First-principles data

crystal; theory; result
oxygen chemisorbed on a one-atom-thick rhenium overlayer on osmium on the (111) face of platinum; the mean of r2SCAN and BEEF-vdW; "O adsorption energy at 1/4 ML -3.55 eV; upright O vibration at 1/4 ML 528 cm⁻¹; energy of swapping the top two layers under oxygen 0.20 eV/atom"
O on Al–Ag–Al(111) under -1.5% strain; BEEF-vdW (VASP, free layers: 2, k points: 12, layers: 4); "O adsorption energy at 1/4 ML -4.20 eV; O adsorption energy from 1/4 to 1/2 ML -4.57 eV; O adsorption energy from 1/2 to 1 ML -4.92 eV; change in work function at 1/4 ML 0.11 eV; upright O vibration at 1/4 ML 385 cm⁻¹"
O adlayer on a monolayer Nb film on the Mo(110) substrate; HSE06 (VASP); "O adsorption energy at 1/4 ML -4.97 eV; change in work function at 1/4 ML -0.20 eV"
oxygen on Ni(111) at +2.7% strain; r2SCAN (VASP, four layers); "O adsorption energy at 1/4 ML -2.73 eV; O adsorption energy from 1/4 to 1/2 ML -1.87 eV; O adsorption energy from 1/2 to 1 ML -0.387 eV"